First-principles data

Task: estimate the DD-PBE0 result for hydrogen interstitial (H_i) in a-In-Sn-Zn-O with In:Sn:Zn = 4:1:1 (remark: a learned potential made the glass; not checked against measurements; some of its traps are shallow in r2SCAN, and may ionise in a larger cell).
Answer: standard deviation across sites of the energy of a hydroxyl next to two trapped electrons relative to the hydride in charge state -1 0.54 eV